DFT results

We ran r²SCAN on K2NbF6 (P42/mnm) and found that its distance to the next valence band of its spin is 0.00 eV.

We ran r2SCAN+rVV10 on KHg2VBr8 (P-1) and found that its distance to the next valence band of its spin is 0.13 eV.

We ran r2SCAN+rVV10 on Ba2PaSe2S2 (I4/mmm, #139) and found that its distance to the next valence band of its spin is 2.47 eV.

When Na2CoO3 (C2/m, #12) is calculated with r2SCAN+U, the distance to the next valence band of its spin is 0.39 eV.